Compound  System  Method  Remark  log10 of the first-order rate constant for reaction of the adsorbed species, in s⁻¹, at 250 °C
amorphous SiO2 with 4.1 OH/nm²  reaction [C2H3O2]* + Hf(OtBu)4 → OtBu* + [C2H3O2]Hf(OtBu)3 (Hf(OtBu)4 = tetrakis(tert-butoxo)hafnium) at a full inhibitor layer of acetic acid (bound by AcOH + OH* → C2H3O2* + H2O; 3.4 per nm²), less one molecule per cell,, surface cell area 1.45 nm², p = 10 Pa  transition-state theory on optB88-vdW//r2SCAN+rVV10  not checked against measurements; one patch of a glass that a learned potential made; the slab has a lower form; with estimated vibrations  4.5